Simulation summary

At the LAK on r²SCAN geometries level, an In atom (bonded to 6 O; 3.52 Å from the defect) at an O vacancy holding two H (charge 0; as two H on metals; the missing O was bonded to 2 In, 1 Ga and 1 Zn; nearest metals In at 2.1 Å, Zn at 2.2 Å, Ga at 2.3 Å, In at 2.6 Å and Zn at 3.0 Å) in glassy InGaZnO₄ (remark: such values missed their lab check, which had only other elements; a learned potential made the glass) shows a ¹¹⁵In nuclear quadrupole coupling constant (C_Q) of -231 MHz.